Calculated properties

ZrSiO4 (I41/amd), La on Zr's site next to La on Zr's site; r2SCAN; (0/-2) defect level above the top of the valence band 0.29 eV